{"compound": "Ga2NiSe4", "space_group": "P1, no. 1", "method": "r2SCAN", "shear modulus of elasticity [GPa]": 18.9, "E [GPa]": 49.3, "Poisson's ratio σ": 0.31, "volumetric mass density [g cm⁻³]": 5.13, "modulus of hydrostatic compression [GPa]": 41.8, "A^U": 1.5}
{"compound": "Zr4Ni3Al16", "space_group": "P4/mmm", "method": "r2SCAN", "shear modulus of elasticity [GPa]": 62.5, "E [GPa]": 159, "Poisson's ratio σ": 0.27, "volumetric mass density [g cm⁻³]": 4.34, "modulus of hydrostatic compression [GPa]": 118, "A^U": 0.23}
{"compound": "HgI3", "space_group": "C2, no. 5", "method": "r2SCAN+rVV10", "shear modulus of elasticity [GPa]": 5.4, "E [GPa]": 14.0, "Poisson's ratio σ": 0.29, "volumetric mass density [g cm⁻³]": 5.97, "modulus of hydrostatic compression [GPa]": 10.4, "A^U": 3.3}
{"compound": "GaMg5Sn6", "space_group": "Cmmm, no. 65", "method": "r2SCAN", "shear modulus of elasticity [GPa]": 9.4, "E [GPa]": 26.5, "Poisson's ratio σ": 0.41, "volumetric mass density [g cm⁻³]": 5.35, "modulus of hydrostatic compression [GPa]": 50.5, "A^U": 2.5}
{"compound": "NiGeF6", "space_group": "R-3", "method": "r2SCAN+U", "shear modulus of elasticity [GPa]": 40.9, "E [GPa]": 92.2, "Poisson's ratio σ": 0.13, "volumetric mass density [g cm⁻³]": 4.43, "modulus of hydrostatic compression [GPa]": 36.4, "A^U": 2.7}
{"compound": "Ca4Ir", "space_group": "I4_1/amd, no. 141", "method": "r2SCAN", "shear modulus of elasticity [GPa]": 18.1, "E [GPa]": 45.2, "Poisson's ratio σ": 0.25, "volumetric mass density [g cm⁻³]": 3.49, "modulus of hydrostatic compression [GPa]": 28.9, "A^U": 0.31}
{"compound": "Co4Ga", "space_group": "I4/m", "method": "r2SCAN", "shear modulus of elasticity [GPa]": 69.1, "E [GPa]": 184, "Poisson's ratio σ": 0.33, "volumetric mass density [g cm⁻³]": 8.91, "modulus of hydrostatic compression [GPa]": 185, "A^U": 4.1}
{"compound": "FO6STc", "space_group": "P2_1/c, no. 14", "method": "r2SCAN+rVV10", "shear modulus of elasticity [GPa]": 13.7, "E [GPa]": 31.8, "Poisson's ratio σ": 0.16, "volumetric mass density [g cm⁻³]": 3.44, "modulus of hydrostatic compression [GPa]": 15.0, "A^U": 0.59}
{"compound": "NiO3Ti", "space_group": "P1, no. 1", "method": "r2SCAN+U", "shear modulus of elasticity [GPa]": 91.7, "E [GPa]": 239, "Poisson's ratio σ": 0.30, "volumetric mass density [g cm⁻³]": 5.07, "modulus of hydrostatic compression [GPa]": 199, "A^U": 0.06, "expt.": "NiO3Ti (hexagonal, R-3): density 5 g/cm³ (298 K)"}
{"compound": "CoPt", "space_group": "C2/m, no. 12", "method": "r2SCAN", "shear modulus of elasticity [GPa]": 70.1, "E [GPa]": 190, "Poisson's ratio σ": 0.35, "volumetric mass density [g cm⁻³]": 15.9, "modulus of hydrostatic compression [GPa]": 218, "A^U": 1.8, "expt.": "CoPt (P4/mmm): density 15.5 g/cm³; CoPt (phase not stated): Young's modulus 196.13 GPa (tempered after quenching, partly ordered)"}
{"compound": "CoNi3", "space_group": "Pmmn, no. 59", "method": "r2SCAN", "shear modulus of elasticity [GPa]": 85.9, "E [GPa]": 228, "Poisson's ratio σ": 0.33, "volumetric mass density [g cm⁻³]": 9.23, "modulus of hydrostatic compression [GPa]": 222, "A^U": 0.39}
{"compound": "Ho5In3", "space_group": "I4/mcm, no. 140", "method": "r2SCAN", "shear modulus of elasticity [GPa]": 26.4, "E [GPa]": 68.9, "Poisson's ratio σ": 0.31, "volumetric mass density [g cm⁻³]": 8.83, "modulus of hydrostatic compression [GPa]": 58.2, "A^U": 2.1}